Calculated properties

- molybdenum diselenide, 2D sheet: DFT-PBE valence band maximum below the vacuum level 5.32 eV
- arsenic triselenide, 2D sheet: HSE06@PBE valence band maximum below the vacuum level 5.59 eV